First-principles data

formula, space group, system, method, remark, ²⁹Si A-tensor principal component of least magnitude [MHz], ²⁹Si A-tensor principal component of second-largest magnitude [MHz], largest-magnitude principal value of the ²⁹Si hyperfine tensor [MHz]
4H-CSi, P63mc, "Vac_Si center, 4H polytype, charge -1, spin 3/2, on the hexagonal site of Si, about C3v symmetry, nucleus: Si with 4 C at 1.83 to 1.91 Å, 1.83 Å from the atom with the most spin, mean of 9 alike", HSE06, the isotropic part lacks core polarization, 8.48, 9.04, 9.28
diamond cubic Si, Fd-3m, "B on Si's site next to interstitial Mn, charge 0, spin 2, about Cs symmetry, nucleus: Si with 4 Si at 2.36 to 2.41 Å and 1 Mn at 2.76 Å, 2.76 Å from the atom with the most spin", HSE06, the isotropic part lacks core polarization, -4.13, -4.65, -8.62
alpha-quartz O2Si, -, "B_Si-N_O, charge -1, spin 1/2, about C1 symmetry, nucleus: Si with 4 O at 1.58 to 1.63 Å, 3.71 Å from the atom with the most spin", HSE06, the isotropic part lacks core polarization, -1.77, -2.17, -3.58
β-N4Si3, -, "Al_Si-C_N, charge +1, spin 1/2, on the N site with 3 Si at a mean 1.73 Å, about C1 symmetry, nucleus: Si with 4 N at 1.70 to 1.90 Å, 2.72 Å from the atom with the most spin", HSE06, the isotropic part lacks core polarization, -13.1, -13.3, -19.0